Calculated properties

At the PBE+D3(BJ) level, gallium on the tin site in ZrSnTe4 [No. 164] (1 in 4) shows a substitutional energy of 0.1 eV.
At the PBEsol level, a neutral missing tin atom in D019 Ni3Sn (24-atom cell) shows an average outward relaxation of the first-neighbor shell around the defect of -0.060 Å and a greatest distance moved by any host atom of 0.065 Å.
According to SCAN, fluorine on the oxygen site (site 2 of 2) in GeSiO4 [No. 20] (1 in 16) (remark: doubtful: it includes the strain energy of another functional's geometry) has a substitutional energy of 1.1 eV.
According to PBEsol, a fluorite CdF2(110) slab (15.2 Å film) has a surface energy per unit area of 0.6 J m-2.
At the r2SCAN+D3(BJ) level, a free-standing 2D crystal of WReS4 [No. 12] (1 layer) shows a mean density of states in a window of roughly ±0.2 eV centred on E_F of 0.519 states/eV per atom.
According to PBEsol, a PtNi4Al5(110) slab [No. 123] (8.2 Å film) has a mean density of states in a window of roughly ±0.2 eV centred on E_F of 0.478 states/eV per atom.
At the MACE-MPA-0 (machine-learned potential) level, a Rh2O3(II)-type In2O3(010) slab (8.3 Å film) shows a surface energy per unit area of 1.3 J m-2.
At the PBEsol level, a neutral missing aluminum atom in CuAlTi2O6 [No. 146] (40-atom cell) shows a net spin magnetisation per cell of 3 μB and a largest atomic spin magnetic moment of 0.511 μB.
At the LDA level, tantalum on the iridium site (site 1 of 2) in WIr3O8 [No. 71] (1 in 6) shows a mean density of states in a window of roughly ±0.4 eV centred on E_F of 0.397 states/eV per atom.
According to PBE, PdNiGe2 [No. 31] (remark: doubtful: it includes the strain energy of another functional's geometry) has a heat of formation of -0.3 eV/atom.
At the PBEsol level, WRu [No. 166] shows a heat of formation of 0.2 eV/atom.
At the LDA level, a NiMg(110) slab [No. 221] (10.6 Å film) shows an E_vac − E_F of 4.0 eV.